Computed values

- orthorhombic Ca2SnS4 (space group Pnma, orthorhombic), at a temperature of 300 K: r2SCAN+rVV10 ω at 50% κph accumulation (100 nm grains) 49 1/cm, ω at 90% κph accumulation (100 nm grains) 139 1/cm
- orthorhombic Sc3As2Se (space group Immm, orthorhombic): DFT (r2SCAN) high-energy cut-off of the phonon spectrum 33 meV
- I2O5 (space group P21/c): r2SCAN+rVV10 mean onsite force constant of the iodine atoms 524 N/m, mean onsite force constant of the oxygen atoms 201 N/m
- tetragonal Nb2Co2GaSb (space group I-42d, tetragonal): DFT (r2SCAN) largest longitudinal component of the piezoelectric stress tensor in any direction 1.16 C/m², max. longitudinal piezo coefficient d 6.7 pC/N, largest piezoelectric shear constant d 11.7 pC/N, absolute hydrostatic piezoelectric constant dh 0.0 pC/N, largest longitudinal open-circuit electric field per unit uniaxial stress 21.6 mV m/N, (k_t²)_max 1.5 %